Simulation summary

## SrPbSeO₆ (No. 149)
DFT (PBEsol) results
incompressibility: 91 GPa